O interstitial near the amorphous Al2O3/bixbyite In2O3(001) interface, a-Al2O3 side, 0.4 Å from interface 2, nearest neighbors 2 Al and 1 In (q = +2), 4 Al (q = -2) by r2SCAN (remark: one site in one model; one charge is only metastable; the defect moves or rebonds away from this site; its depth differs with its charge; the same calculation in HSE06 missed its lab check) => position of the -1/-2 defect level above the bixbyite In2O3 valence band maximum 1.73 eV